DFT results

* dissociative electron ionisation of isolated V(NH₂)₄ (products: V(NH₂)₃, NH₂⁺, 2 e⁻): ωB97M-V//ωB97X-D3(BJ) (remark: not checked against measurements) thermodynamic threshold energy at 0 K 14.27 eV
* wz-AlN:B,Y with 12.5% B and 12.5% Y as percentages of all cation sites, no applied stress, one SQS realization with cell contents Al₃₆B₆Y₆N₄₈: HSE06 hybrid DFT (remark: the same calculation in r2SCAN+rVV10 missed its lab check) k_t² 9.2 %
* Si-O bond breaking by HCl(aq) in SiO₂ modeled as a Si(OSiH₃)F₂-OSiH₃ cluster, with 3 extra water molecules treated explicitly, 1 mol L⁻¹ preassembled etchant, via an associative pathway: PBE0-D3(BJ)/SMD//B3LYP-D4 (remark: this method missed its lab check; the change with temperature is unreliable) log10(k_Eyring/s⁻¹) per bond at 80 °C with 1 mol/L pre-associated etchant -4.0
* m-WO₃(001), clean surface, etch step HCl(g) → Cl (on 1 W) + H (on 1 O) (HCl splitting its H-Cl bond, starting over W and O), 1.08 nm² surface cell: r2SCAN+rVV10 ZPVE correction to the activation barrier from the adsorbed state -0.05 eV, ΔZPE‡ (separated reactants → TS) 0.01 eV, zero-point energy change upon adsorption prior to reaction 0.06 eV, zero-point vibrational energy correction to the reaction energy, separated reactants to product 0.10 eV
* AlCl₂F on Al/Ir-terminated IrAl(110): detailed balance with unit sticking on RPBE//rev-vdW-DF2 (remark: the same calculation in rev-vdW-DF2 missed its lab check on binding energies) log10(k_d/s⁻¹) for desorption at 200 °C 4.1, log10(k_d/s⁻¹) for desorption at 300 °C 6.4, log10(k_d/s⁻¹) for desorption at 400 °C 7.9
* Cu [Fm3̄m, no. 225], Ca substituting for Cu at the (111) coherent twin boundary: r2SCAN meta-GGA (remark: not checked against measurements) segregation energy at the site closest to the fault plane (negative = bound) -0.039 eV
* bare W(110) surface relative to amorphous HfO₂ with 6.7 OH nm⁻², initial uptake of tetrakis(dimethylamido)hafnium after the inhibitor N,N-dimethylaniline (100 Pa; a layer with a one-molecule gap in each cell wherever it stays), precursor supplied at 10 Pa: transition-state theory on optB88-vdW//r2SCAN+rVV10 (no better than guessing on published processes) (remark: r2SCAN+rVV10 missed its lab check on sticking probabilities; first steps on ideal surfaces, not a film's selectivity; one patch of a glass that a learned potential made; this approach missed its lab check on selectivity; uptake on W(110) is rough) log10 of the uptake rate ratio of W(110) to HfO₂ at 150 °C -5.3, log10 of the uptake rate ratio of W(110) to HfO₂ at 250 °C -6.4, log10 of the uptake rate ratio of W(110) to HfO₂ at 350 °C -7.0
* BH3 adsorbed on α-cristobalite SiO2(101) with 4.9 single silanols per nm², coverage 0.61 per nm², intact: HSE06-D3//r2SCAN+rVV10 (remark: the same calculation in r2SCAN+rVV10 missed its lab check) adsorption energy E_ads, with ½ E(B₂H₆) as the adsorbate reference 0.13 eV
* Mn at the (10-12)[1-210] symmetric tilt grain boundary in hcp Ru, substituting on the most compressed Ru site, one solute atom per 0.69 nm²: r2SCAN meta-GGA (remark: this method missed its lab check) segregation energy from substitutional solution in bulk ruthenium (negative when the solute is bound) -0.38 eV
* Al5Mo [R-3c], substitutional chlorine impurity at the aluminum site, Wyckoff position 12c (Al): r2SCAN meta-GGA (remark: not checked against measurements) E_f − E_f,min for Cl sites, Al-rich limit bounded by zero native defect formation energy 1.25 eV, E_f − E_f,min for Cl sites, Mo-rich limit bounded by zero native defect formation energy 0.20 eV, defect formation energy relative to the lowest-energy Cl site, with chemical potentials halfway between their extremes 0.20 eV
* isolated neutral H–Ru atom pair, lowest potential curve found, separated-atom asymptote set to zero: scalar-relativistic MP2 (remark: not checked against measurements) pair potential V(r) at r = 0.25 Å 580.8 eV, pair potential V(r) at r = 0.3 Å 400.9 eV, pair potential V(r) at r = 0.35 Å 284.6 eV, pair potential V(r) at r = 0.4 Å 204.5 eV, pair potential V(r) at r = 0.45 Å 148.0 eV, pair potential V(r) at r = 0.5 Å 107.8 eV
* (1̄11)-oriented monoclinic HfO₂ after surface hydroxylation (2.3 × 10¹⁴ terminal and 2.3 × 10¹⁴ bridging OH groups/cm²), F atom (bonded to Hf of the surface) of reacted CF2 (split into CHF (with H from the slab, on O) and F (on Hf)), at a coverage of 0.76/nm²: r2SCAN ΔSCF on r2SCAN+rVV10 geometries (remark: its lab check passed, but had no case like this; other products may be lower) E_B(F 1s) (adsorbate-free surface E_vac = 0, calibrated to one experimental line) 689.32 eV
* InGaZnO₄ (amorphous, quench rate = 270 K/ps), O atom (bonded to 1 In, 2 Ga and 1 Zn; 2.90 Å from the defect) at an O vacancy (charge 0; the missing O was bonded to 2 In and 1 Ga; nearest metals Ga at 1.7 Å, In at 2.0 Å, In at 2.5 Å, Zn at 2.9 Å and In at 3.0 Å): HSE06 on r2SCAN geometries (remark: such values missed their lab check; a learned potential made the glass) ¹⁷O NMR quadrupolar coupling parameter C_Q 2.95 MHz
* Y₂Ni₂In [Cmmm, no. 65], structure optimized with r2SCAN, axes chosen so that b > a > c: HSE06 hybrid DFT (ρ₀λ)_a, constant mean free path 10.2 ×10⁻¹⁶ Ω m², (ρ₀λ)_b, constant mean free path 30.8 ×10⁻¹⁶ Ω m², resistivity–mean free path product for transport along c, constant-λ approximation 12.4 ×10⁻¹⁶ Ω m², ρλ product (constant mean free path, from the direction-averaged conductivity) 14.2 ×10⁻¹⁶ Ω m²
* Si₀.₅Ge₀.₅(100)-(2×1):H (1 H per dimer atom), reaction Ge-H* + Hf(NMe2)4 → Ge-Hf(NMe2)3* + HNMe2 (Hf(NMe2)4 = tetrakis(dimethylamido)hafnium), surface cell area 1.22 nm², p = 10 Pa: transition-state theory on optB88-vdW//r2SCAN+rVV10 (remark: not checked against measurements; one random arrangement of the alloy) Arrhenius activation energy of the gaseous product's desorption step, 250 °C 0.62 eV, base-10 logarithm of the product desorption rate constant in s⁻¹ at 250 °C 12.1
* rutile SnO2 [P42/mnm], Br on O's site: r2SCAN meta-GGA Q_Bader(Br), q = +1 -0.46 e
* amorphous ternary oxide containing indium and zinc in a mole ratio of 1 to 3, O atom (neighbours Zn at 1.90 Å (which has 4 O), Zn at 1.95 Å (3 O), Zn at 2.03 Å (5 O), Zn at 2.06 Å (5 O); 3.19 Å from the defect) at an O vacancy holding one H (charge -1; as H on metal; the missing O was bonded to 1 In and 3 Zn; nearest metals Zn at 1.9 Å, Zn at 2.0 Å, Zn at 2.1 Å, In at 2.1 Å and Zn at 3.0 Å): LAK on r2SCAN geometries (remark: such values missed their lab check; a learned potential made the glass; it may ionize in a larger cell; metals trap two of the electrons, and in HSE06 such forms are almost never as stable as charge +1) ¹⁷O NMR quadrupolar coupling parameter C_Q -2.03 MHz, η (EFG) 0.24
* polar orthorhombic HfO₂ (space group 29) with a cation-site Ce fraction of 3.12%, at zero stress, single quasirandom Hf₃₁CeO₆₄ supercell without domain walls, tensor axes: 1 long axis, 3 along P (P = 0 in fluorite): r2SCAN meta-GGA (remark: not checked against measurements) stiffness coefficient C11 381 GPa, stiffness coefficient C22 413 GPa, stiffness coefficient C33 404 GPa, stiffness coefficient C23 134 GPa, stiffness coefficient C13 112 GPa, stiffness coefficient C12 147 GPa
* clean (111) facet of Pt, reaction Ru(tmm)(CO)3 → Ru(tmm)(CO)2* + CO* (Ru(tmm)(CO)3 = tricarbonyl(trimethylenemethane)ruthenium) at a full inhibitor layer of trimethoxy(propyl)silane (bound by Si(nPr)(OMe)3 → SiC6H15O3* + ½ H2; 1.8 per nm²), less one molecule per cell,, surface cell area 1.67 nm², p = 10 Pa: transition-state theory on r2SCAN+rVV10 (remark: not checked against measurements; with estimated vibrations) activation energy for reaction out of the adsorbed state from the Arrhenius equation at 250 °C 0.34 eV, log10 of the prefactor of the reaction from the adsorbed state in s⁻¹ at 250 °C 13.1, log10 of the surface reaction rate constant relative to the adsorbed state, k in s⁻¹, T = 250 °C 9.8, log10 of the backward rate constant (s⁻¹) at 250 °C 9.4, log10(r_fwd / s⁻¹) per site at 250 °C, reverse reaction neglected 4.2
* isolated neutral In–Ir atom pair, lowest-energy electronic solution found, classical scattering integral over the repulsive part of the pair potential, Ir impact on In at rest, energy as E_lab: scalar-relativistic r2SCAN (remark: not checked against measurements) nuclear stopping cross section at 267 eV 692 eV Å², nuclear stopping cross section at 802 eV 1370 eV Å², nuclear stopping cross section at 2674 eV 2640 eV Å², nuclear stopping cross section at 8022 eV 4480 eV Å²
* amorphous oxide with a metal composition of In:Ga:Zn = 3:1:1, O atom (bonded to 3 In and 1 Zn; 2.81 Å from the defect) at an O vacancy holding one H (charge +1; as H on metal; the missing O was bonded to 2 In and 2 Zn; nearest metals Zn at 2.0 Å, In at 2.1 Å, In at 2.4 Å, Zn at 2.6 Å and Zn at 3.1 Å): HSE06 on r2SCAN geometries (remark: such values missed their lab check; a learned potential made the glass) ¹⁷O NMR quadrupolar coupling parameter C_Q 2.46 MHz
* added Mg atom in a-In₂O₃, charge state +2, ground-state site in each structural model, averaged over models: r2SCAN meta-GGA (remark: a learned potential made the glass) Q_B(Mg) 1.74 e, total magnetic moment 0 μB
* C in place of one Al atom in the top plane of the Al/Ni-terminated NiAl(110) surface, C relaxes off the site: BEEF-vdW on rescaled rev-vdW-DF2 geometries (remark: the same calculation in rev-vdW-DF2 missed its lab check on pure metals) E_sub (C from CH₄(g) − 2 H₂(g), Al to Al(s)) 4.66 eV
* GaN, zinc on the gallium site (Zn_Ga), spin-polarized, total moment 1 μB at charge state 0 and 0 μB at charge state -1: HSE06 hybrid DFT (remark: from an extrapolated curve; such barriers missed their lab check, and real ones can be far lower) classical activation energy for hole capture at charge -1, from the CC diagram 0.00 eV, Marcus barrier height for hole trapping at the defect with charge -1 0.00 eV
* Cl on O's site in amorphous In-Ga oxide (In:Ga = 1:1), at an O site originally bonded to Ga at 1.84 Å, Ga at 1.84 Å, In at 2.18 Å, Fermi level at the conduction band minimum, against ½Cl2 and ½O2: r2SCAN meta-GGA (remark: a learned potential made the glass; not checked against measurements; one site in one model) formation energy in charge state +1 1.95 eV
* hydroxylated m-ZrO₂(1̄11) with 4.5 bridging OH groups per nm², reaction O-H* + O-Zr(C5H5)(NMe2)2* → (O)2Zr(C5H5)(NMe2)* + HNMe2 (later ligand exchange; following O-H* + ZrCp(NMe2)3 → O-Zr(C5H5)(NMe2)2* + HNMe2; the grafted Zr is bonded to two O of the surface), 1.33 nm² surface cell: r2SCAN+rVV10 Bader charge of the reacting O atom at the transition state -1.31 e, Bader charge of the reacting H atom at the transition state 0.56 e, Bader charge of the reacting N atom at the transition state -1.21 e
* pristine TiN (100) facet, surface Ti atom (bonded to 5 N, and to Cl of the adsorbate; 0.1 Å below the adsorbate-free surface's top heavy atom; one of 4 alike) beside intact adsorbed SiCl4, at a coverage of 0.86/nm²: r2SCAN on r2SCAN+rVV10 geometries (remark: at best metastable, as a reacted form is lower) atoms-in-molecules (AIM) charge on Ti in the ground state 1.82 e, QTAIM charge of Ti in the presence of the core hole, including the hole's charge 1.44 e
* clean Si(001)-2×1 terminated by a monolayer of Sb, neutral Sn atom on Si's site, 2.36 nm² surface cell: rev-vdW-DF2//r2SCAN+rVV10 (remark: r2SCAN+rVV10 missed its lab check) segregation energy to the 2nd atomic layer from the 9th (negative = energetically favored) -0.36 eV, segregation energy from layer 9 to layer 3 (between dimer rows), negative if favorable -0.28 eV, E(layer 4, between dimer rows) − E(layer 9) -0.19 eV, E_seg, 9th → 4th layer, under a dimer row (negative if favorable) 0.12 eV, layer-9-to-layer-6 segregation energy, negative values favour segregation -0.01 eV
* (0001)-oriented wurtzite AlN between short-circuited (110)-oriented RuAl electrodes, thickness = 8 cation planes, misfit strain applied to the CsCl-type RuAl electrodes, abrupt interfaces and a single domain assumed: r2SCAN+rVV10 (remark: not checked against measurements) bulk ⟨Δz⟩ (mean out-of-plane polar cation–anion offset) 0.59 Å
* subsurface F interstitial at the Si-terminated CoSi₂(111) surface, most favorable subsurface site in the 2.58–5.16 Å depth range for the most weakly adsorbed atom at a coverage of 4.0 F atoms per nm² (2 per supercell), the rest left on the surface: rev-vdW-DF2 (remark: a whole plane shifted sideways, so it may depend on the slab's size) perpendicular height of fluorine measured from the outermost atoms of the clean surface -3.42 Å, minimum F–Si interatomic distance 1.82 Å, minimum F–Co interatomic distance 1.96 Å, distance between F and its nearest F neighbour in the adsorbed layer 6.45 Å, Bader effective charge of F -0.95 e
* dissociation of IrO(chd)* into IrO* and chd* on Ir(211), chd: 1,3-cyclohexadiene: RPBE//rev-vdW-DF2 (remark: this method puts whole depositions too far uphill) surface reaction energy ΔE, each adsorbate in its own cell -1.53 eV
* amorphous MoO₃ with 4.1 OH/nm² (model of the native oxide on Mo), reaction O-H* + MoO2Cl2 → O-MoO2Cl* + HCl at a full inhibitor layer of aniline (bound by aniline + OH* → C6H6N* + H2O; 2.7 per nm²), less one molecule per cell,, surface cell area 1.46 nm², p = 10 Pa: transition-state theory on optB88-vdW//r2SCAN+rVV10 (remark: not checked against measurements; from a constrained structure, not a true saddle; one patch of a glass that a learned potential made; with estimated vibrations) decadic logarithm of the reaction probability per incident molecule at 400 °C -2.6